low-density amorphous structure of InGaZnO4 at 4.75 grams per cubic centimetre, In atom (bonded to 6 O; 3.78 Å from the defect) at an O vacancy holding one H (charge +1; as H on metal; the missing O was bonded to 3 In; nearest metals In at 2.0 Å, In at 2.2 Å, In at 2.3 Å, Ga at 3.2 Å and Zn at 3.6 Å) | LAK on r2SCAN geometries (remark: such values missed their lab check, which had only other elements; a learned potential made the glass) | C_Q (e²qQ/h) of ¹¹⁵In -241 MHz